r2SCAN+rVV10 run on C22H34O4 (space group P-1) finished: average Bader volume per C atom = 8.3 Å3, average Bader volume per H atom = 6.4 Å3, average Bader volume per O atom = 13.7 Å3
r2SCAN+rVV10 run on ZrBaSb2 (space group R-3m) finished: average Bader volume per Ba atom = 28.7 Å3, average Bader volume per Zr atom = 16.9 Å3, average Bader volume per Sb atom = 41.5 Å3